Computed values

With PBEsol ΔSCF on r²SCAN+rVV10 geometries, we obtain for a surface Ga atom (bonded to 3 As, and to O of the adsorbate; 0.4 Å below the adsorbate-free surface's top heavy atom) beside intact adsorbed hexafluoroacetylacetone (enol) on pristine GaAs (110) facet (at a coverage of 0.74/nm²) (remark: its lab check passed, but had no case like this; its calibration, in a metal, may not carry over) a Ga 2p3/2 BE (vs. E_vac of the adsorbate-free surface, one-point calibration to experiment) of 1121.67 eV.